Computed values

Formula & Case & Theory & Remark & Result \\
\hline
hydroxyl-covered monoclinic ZrO2(-111) with a bridging OH density of 4.5 × 10¹⁴ cm⁻² & S atom (bonded to H and C, and to Zr of the surface; donating an H bond to O) of intact adsorbed MeSH, adsorbate coverage of 0.75 per nm² & PBEsol ΔSCF on r2SCAN+rVV10 geometries & its lab check passed, but had no case like this; at best metastable, as a reacted form is lower & core-level S 2p3/2 binding energy (from the vacuum level of the adsorbate-free surface, calibrated to one measured line) 168.49 eV \\
ruthenium (0001) bearing a complete H adlayer in the fcc positions & S atom (in a molecule with no bond to the surface; bonded to H and C) of intact adsorbed HexSH, adsorbate coverage of 0.99 per nm² & PBEsol ΔSCF on r2SCAN+rVV10 geometries & its lab check passed, but had no case like this & core-level S 2p3/2 binding energy (from the Fermi level, calibrated to one measured line) 162.85 eV \\
uncovered (100) face of copper & S atom (bonded to 2 H, and to Cu of the surface) of intact adsorbed H2S, adsorbate coverage of 0.99 per nm² & r2SCAN ΔSCF on r2SCAN+rVV10 geometries & - & core-level S 2p3/2 binding energy (from the Fermi level, calibrated to one measured line) 164.16 eV \\
bare (110) face of GaAs & S atom (in SH; bonded to H, and to Ga of the surface) of the adsorbed product of the step H2S → SH* + H* (H2S dissociates at a bond to H), adsorbate coverage of 0.74 per nm² & HSE06 ΔSCF on r2SCAN+rVV10 geometries & its lab check passed, but had no case like this; the product may have lower forms & core-level S 2p3/2 binding energy (from the vacuum level of the adsorbate-free surface, calibrated to one measured line) 166.29 eV \\
Si0.75Ge0.25(001) channel strained to Si with HfO2/SiO2 as gate dielectric & added S atom (bonded to 2 Si at 2.11 Å with an angle of 101°; 0.6 Å into the amorphous SiO2 from the Si0.75Ge0.25/SiO2 interface at the channel's lower face) at a Si dangling bond (backed by two Ge and one Si) with added S (charge -1; 0.2 Å into the Si0.75Ge0.25 from the Si0.75Ge0.25/SiO2 interface at the channel's lower face) in a stack & HSE06 ΔSCF & atoms' shifts narrowly missed their lab check; one small model of the interface; the alloy is an ordered stand-in & core-level S 2p3/2 binding energy (from the valence band maximum of Si0.75Ge0.25, calibrated to one measured line) 161.56 eV \\
Ge(100)-(2×1) with every dimer capped by one SH and one H, the SH groups aligned on one side of the row & surface S atom (bonded to Ge, and to Al of the adsorbate; 0.1 Å below the adsorbate-free surface's top heavy atom) beside the adsorbed product of the step S-H* + AlMe3 → S-AlMe2* + CH4, adsorbate coverage of 0.78 per nm² & PBEsol ΔSCF on r2SCAN+rVV10 geometries & its lab check passed, but had no case like this; the product may have lower forms & core-level S 2p3/2 binding energy (from the vacuum level of the adsorbate-free surface, calibrated to one measured line) 166.06 eV \\
α-cristobalite SiO2(101) surface with 4.9 single silanol groups per nm² & S atom (in a molecule with no bond to the surface; bonded to 2 C; accepting an H bond from O) of intact adsorbed Et2S, adsorbate coverage of 0.61 per nm² & r2SCAN ΔSCF on r2SCAN+rVV10 geometries & its lab check passed, but had no case like this & core-level S 2p3/2 binding energy (from the vacuum level of the adsorbate-free surface, calibrated to one measured line) 168.52 eV \\
fluorinated (-111) surface of monoclinic HfO2 with 18.3 F atoms per nm² & S atom (in F3S, which has no bond to the surface; bonded to 3 F) of reacted SF4 (split into F3S (with no bond to the surface) and F (on Hf)), adsorbate coverage of 0.76 per nm² & PBEsol ΔSCF on r2SCAN+rVV10 geometries & its lab check passed, but had no case like this; the surface is metastable, as it has a lower form; other products may be lower; less sure, as electrons probably drifted into a level that the hole pulls down; functionals disagree widely & core-level S 2p3/2 binding energy (from the vacuum level of the adsorbate-free surface, calibrated to one measured line) 177.58 eV \\